Simulation summary

- α-cristobalite SiO2(101) with 4.9 single silanols per nm², band of the Si-O stretch of OH bonded to Si (the lower in wavenumber of 2 such; 3 modes per cell) at the reacting site after the step Ge-O-H* + HfCl4 → Ge-O-HfCl3* + HCl (earlier: GeCl4 binds at O-H and loses Cl as HCl, then H2O replaces the grafted group's Cl with OH, releasing HCl (three times)), 1.6 nm² cell: r2SCAN+rVV10 (remark: such values missed their lab check in r2SCAN+rVV10; the product may have lower forms) harmonic wavenumber (intensity-weighted mean) 911 cm-1, harmonic wavenumber with D in place of H 927 cm-1